Q: What does PBEsol give for cadmium hafnate (CdHfO3) in R3c?
A: The bulk modulus K is 183 GPa.

Q: What does EAM (force field) give for NiCu2Al in F-43m?
A: The bulk modulus K is 110 GPa.

Task: estimate the PET-OMAD-S (machine-learned potential) result for ordered MgS0.25Se0.5Te0.25 in P3m1.
Answer: bulk modulus K 45 GPa

Task: estimate the vdW-DF-cx result for ReSSe in P-3m1.
Answer: bulk modulus K 57 GPa

Task: estimate the MACE-MPA-0 (machine-learned potential) result for CdTiO2Te in P4/mmm.
Answer: bulk modulus K 93 GPa

Task: estimate the PBEsol result for ordered Mg0.5Cd0.25Zn0.25S in Pm.
Answer: bulk modulus K 63 GPa

Q: What does PET-OMAD-S (machine-learned potential) give for LiMgP in Pnma?
A: The bulk modulus K is 51 GPa.

Task: estimate the MACE-MPA-0 (machine-learned potential) result for CeRhAg2In3 in P-4m2.
Answer: bulk modulus K 60 GPa

Task: estimate the SevenNet-l3i5 (machine-learned potential) result for KAlZr2O6 in Amm2.
Answer: bulk modulus K 64 GPa

Q: What does PET-OMAD-S (machine-learned potential) give for Mo6InAs in Pm-3?
A: The bulk modulus K is 234 GPa.

Q: What does r²SCAN give for spinel cadmium stannate?
A: The bulk modulus K is 148 GPa.

Task: estimate the PBE result for vacancy-ordered double perovskite cesium hexachlorotungstate(IV) in Fm-3m.
Answer: bulk modulus K 9 GPa

Task: estimate the PET-OMat-S (machine-learned potential) result for MoPtNiAl3 in Amm2.
Answer: bulk modulus K 167 GPa

When unstrained Mg2Pb (Fm-3m) is measured, the bulk modulus is 38.6 GPa.
Task: estimate the PBE result for magnesium plumbide (Mg2Pb) in Fm-3m (on the lattice of Mg2Sn).
Answer: bulk modulus K 43 GPa

Q: What does PBE give for Ta3CP2 in R32?
A: The bulk modulus K is 223 GPa.

Q: What does MACE-MPA-0 (machine-learned potential) give for SbB5N6 in P3m1?
A: The bulk modulus K is 289 GPa.